Computed values

- Ba6Cu5O15 (R32): SevenNet-0 (machine-learned potential) minimum optical phonon frequency ω_min at the Γ point (imaginary modes negative) 26.71 cm^-1